DFT results

When V6CrAl (space group Amm2) is calculated with r2SCAN meta-GGA, the modulus of the aluminum nuclear quadrupole coupling e²Qq/h is 1.63 MHz and the highest ν_NQR(Al) is 0.437 MHz.
We ran r2SCAN+U on GeVF4 (space group Pmn21) and found that its modulus of the vanadium nuclear quadrupole coupling e²Qq/h is 5.05 MHz and its highest ν_NQR(V) is 1.05 MHz.
We ran r2SCAN meta-GGA on Sc2Co2AgZn5 (space group P4/mbm) and found that its modulus of the cobalt nuclear quadrupole coupling e²Qq/h is 23.4 MHz, its highest ν_NQR(Co) is 5.00 MHz, its main component Vzz of the EFG tensor at Ag is 0.99 ×10²¹ V/m² and its electric field gradient asymmetry η at the silver nucleus is 0.00.
We ran r2SCAN+rVV10 on Ba2Sc2Ge2O (space group I4/mmm) and found that its modulus of the scandium nuclear quadrupole coupling e²Qq/h is 8.02 MHz, its highest ν_NQR(Sc) is 1.63 MHz, its main component Vzz of the EFG tensor at Ge is 0.48 ×10²¹ V/m², its electric field gradient asymmetry η at the germanium nucleus is 0.00, its modulus of the germanium nuclear quadrupole coupling e²Qq/h is 2.28 MHz and its highest ν_NQR(Ge) is 0.381 MHz.